| compound | space group | case | functional | γ_surf [J m-2] | experiment |
|---|---|---|---|---|---|
| B20 CoGe | P213 | (001) surface, 7.0 Å film | GGA-PBE | 1.3 | - |
| beta-Si3N4 | P63/m | (0001) surface, 7.3 Å film | PET-OMAD-S (machine-learned potential) | 2.8 | Si3N4 (phase not stated): mean surface energy = 1.8 J/m² (clean powder) |